DFT results

Compound  Space group  Functional  Formation energy [eV/atom]
GaAl4As5  Cmc21  r²SCAN+rVV10  -0.6
InAlP2  Pmn21  r2SCAN  -0.6
MgHgSeS  R3m, no. 160  r²SCAN+rVV10  -0.9
CsHf12In3Bi3  C2/m, no. 12  r²SCAN+rVV10  -0.3
Ti7MoN8  Amm2, no. 38  r2SCAN  -1.7
Sr2Nb4O7  I4/mmm, no. 139  r2SCAN  -2.7
Pt4AgSn5  Cmcm, no. 63  r2SCAN  -0.5
NbNiSe2  Pmna, no. 53  r²SCAN+rVV10  -0.7